DFT results

Within r²SCAN, NbCrB$_{4}$ (space group P6/mmm, hexagonal) is found to have a maximum on-site magnetic moment of 2.38 μ_B, a magnetization of 0.00 T, a magnitude of the spin polarisation of the Fermi-level density of states of 0.0 % and an energetic preference for ferromagnetism over the lowest-lying alternative ordering of -26 meV per magnetic atom. Within r²SCAN, Be2CoO3 (space group Cc) is found to have a maximum on-site magnetic moment of 2.29 μ_B, a magnetization of 0.00 T and an energetic preference for ferromagnetism over the lowest-lying alternative ordering of -79.8 meV per magnetic atom.